Calculated properties

Ca3RhSi3 (Cmcm) was studied in r2SCAN, where its bulk modulus equals 74 GPa. Within r2SCAN, ZnInGa (P4/nmm) is found to have a bulk modulus of 56 GPa. Within r2SCAN, LaScZn2Ga2 (P-3m1) is found to have a bulk modulus of 79 GPa. PdHf3S6 (R-3) was studied in r2SCAN, where its bulk modulus equals 61 GPa. Within r2SCAN, Sc3Ru3BP2 (P-62m) is found to have a bulk modulus of 186 GPa. SnS (P-1) was studied in r2SCAN+rVV10, where its bulk modulus equals 21 GPa. When SnS (alpha) is measured, the bulk modulus is 36.6 GPa. ZnTiF6·6H2O (R-3) was studied in r2SCAN+rVV10, where its bulk modulus equals 8 GPa. FePtSb6 (C2/m) was studied in r2SCAN+rVV10, where its bulk modulus equals 98 GPa. La3MnGaSe7 (P6_3) was studied in r2SCAN+rVV10, where its bulk modulus equals 54 GPa. Ba5Bi2O10 (Cc) was studied in r2SCAN, where its bulk modulus equals 58 GPa. Within r2SCAN, Cu2MgSiSe3S (Cm) is found to have a bulk modulus of 70 GPa. Within r2SCAN, MgSi16O32 (P2/m) is found to have a bulk modulus of 20 GPa.